amorphous HfO2 with 6.7×10¹⁴ OH/cm², reaction O-H* + MoCl5 → O-MoCl4* + HCl at a full inhibitor layer of bis(dimethylamino)dimethylsilane (bound by SiMe2(NMe2)2 + H* → SiC4H12N* + C2H7N; 1.7 per nm²), less one molecule per cell,, at a gas pressure of 10 Pa, in a 1.19 nm² simulation cell by transition-state theory on HSE06-D3(BJ)//r²SCAN+rVV10 (remark: not checked against measurements; an unconfirmed saddle; one patch of a glass that a learned potential made; with estimated vibrations) → log kb (base 10, backward reaction, s⁻¹) at 400 °C 9.9, log10 of the reaction probability per surface collision at 400 °C 0.0
amorphous Al2O3 with 7.2×10¹⁴ OH/cm², reaction O-H* + GaCl3 → O-GaCl2* + HCl, at a gas pressure of 10 Pa, in a 1.11 nm² simulation cell by transition-state theory on rev-vdW-DF2//r²SCAN+rVV10 (remark: this method missed its lab check on sticking probabilities; one patch of a glass that a learned potential made; other bonds change too; the saddle covers only part of the step; the slab has a lower form) → log kb (base 10, backward reaction, s⁻¹) at 250 °C 9.3, log10 of the reaction probability per surface collision at 250 °C -0.2
bare TiN(100) surface, reaction [C6H5S]* + Mo(CO)6 → [C6H5S]Mo(CO)5* + CO at a full inhibitor layer of benzenethiol (bound by PhSH → C6H5S* + ½ H2; 2.8 per nm²), less one molecule per cell,, at a gas pressure of 10 Pa, in a 1.78 nm² simulation cell by transition-state theory on optB88-vdW//r²SCAN+rVV10 (remark: not checked against measurements; with estimated vibrations) → log kb (base 10, backward reaction, s⁻¹) at 250 °C 9.3, log10 of the reaction probability per surface collision at 250 °C -8.4
bare W(110) slab, reaction [C4H9S]* + SiH2I2 → I* + [C4H9S]SiH2I* at a full inhibitor layer of butanethiol (bound by BuSH → C4H9S* + ½ H2; 6.1 per nm²), less one molecule per cell,, at a gas pressure of 10 Pa, in a 1.48 nm² simulation cell by transition-state theory on rev-vdW-DF2//r²SCAN+rVV10 (remark: not checked against measurements; a product has no bond to the surface, and might desorb; from a constrained structure, not a true saddle; other bonds change too; the reference layer relaxed to a lower form; the top may be a constrained point on the way into the layer; with estimated vibrations) → log kb (base 10, backward reaction, s⁻¹) at 400 °C -3.6
(0001)-oriented Ru with a (2×2) superstructure of hcp-bound O (one O per four surface Ru atoms), reaction MoCl5 → MoCl4* + Cl* at a full inhibitor layer of aniline (bound by aniline → C6H6N* + ½ H2; 4.0 per nm²), at a gas pressure of 10 Pa, in a 1.76 nm² simulation cell by transition-state theory on r²SCAN+rVV10 (remark: not checked against measurements; each molecule is taken to wait as the bound ion; from a constrained structure, not a true saddle; the top may be a constrained point on the way into the layer; with estimated vibrations) → log kb (base 10, backward reaction, s⁻¹) at 400 °C 10.0
bare Cu(111) slab, reaction Ru(tmm)(CO)3 → Ru(tmm)(CO)2* + CO* (Ru(tmm)(CO)3 = tricarbonyl(trimethylenemethane)ruthenium) at a full inhibitor layer of hexafluoroacetylacetone (enol) (bound by Hhfac → C5HO2F6* + ½ H2; 2.7 per nm²), less one molecule per cell,, at a gas pressure of 10 Pa, in a 1.48 nm² simulation cell by transition-state theory on optB88-vdW//r²SCAN+rVV10 (remark: not checked against measurements; the inhibitors move aside, over an unknown barrier; with estimated vibrations) → log kb (base 10, backward reaction, s⁻¹) at 250 °C 4.9, log10 of the site-normalised forward rate (s⁻¹) at 250 °C, reverse step neglected 1.4
amorphous WO3 with 4.1 OH per nm² (a model of tungsten's native oxide), carrying the product of O-H* + Mo(cht)(CO)3 → O-Mo(CO)3(cht·H)*, reaction Mo(CO)3(cht·H)* + H2 → MoH(CO)3* + cht·H2, at a gas pressure of 10 Pa, in a 1.46 nm² simulation cell by transition-state theory on r²SCAN+rVV10 (remark: not checked against measurements; a higher saddle may lie on the way; one patch of a glass that a learned potential made; other bonds change too; the precursor's own reaction is doubtful) → log kb (base 10, backward reaction, s⁻¹) at 250 °C 0.1
(0001) surface of wurtzite CoO bearing 5.7 bridging OH groups per square nanometre, representing cobalt native oxide, reaction O-H* + MoO2Cl2 → O-MoO2Cl* + HCl at a full inhibitor layer of butylphosphonic acid (bound by BuPO3H2 → PC4H10O3* + H*; 2.8 per nm²), at a gas pressure of 10 Pa, in a 1.40 nm² simulation cell by transition-state theory on optB88-vdW//r²SCAN+rVV10 (remark: not checked against measurements; an unconfirmed saddle; its electronic state is in doubt; other bonds change too; this method nearly closes the oxide's gap; with estimated vibrations) → log kb (base 10, backward reaction, s⁻¹) at 400 °C 8.5
bare Mo(110) slab, reaction C2H5S* → C2H5* + S* at a full inhibitor layer of ethanethiol (bound by EtSH → C2H5S* + ½ H2; 5.9 per nm²), 1.54 nm² surface unit cell by transition-state theory on r²SCAN+rVV10 (remark: this method missed its lab check on layers' densities and losses; the products may lie far above their lowest places; with estimated vibrations) → log kb (base 10, backward reaction, s⁻¹) at 250 °C 8.5